Calculated properties

SF₆ on amorphous HfO₂ with fluorine at 6.7 per nm², intact molecule, surface coverage 0.84 nm^-2; ωB97M-V//r²SCAN+rVV10 (remark: not checked against measurements; one small patch, and a learned potential made the glass; the surface is metastable, as it has a lower form); ΔE_ads (negative means binding): -0.54 eV
SiCl4 adsorbed on Si-terminated CoSi2(111) precovered with 1.3 iPr-amd per nm², 1.49 nm² cell, iPr-amd: N,N'-diisopropylacetamidinate; optB88-vdW//rev-vdW-DF2 (remark: the same calculation in rev-vdW-DF2 missed its lab check on clean surfaces); binding energy to the surface (negative if bound): -0.64 eV